Calculated properties

Within HSE, a Zr atom (bonded to 5 O at 1.98 to 2.14 Å; 2.2 Å from the defect's centre; 1.0 Å into the amorphous ZrO2 from the interface) at an O vacancy (charge +2; 0.1 Å into the amorphous Al2O3 from the interface) in a stack of a-ZrO2 on a-Al2O3 (remark: one small model of the interface; includes a wider rearrangement of the stack; atoms move off their sites; the defect has rebonded away from its first site) is found to have an IAO partial charge on Zr in the ground state of 1.64 e.